Computed values

GaSeCl in Pmmn | MS1 | median of the optical transition energies: 5.395 eV
CaBi2ZrO6 in R3 | QSGW | calculated direct band gap: 5.226 eV | median of the optical transition energies: 8.374 eV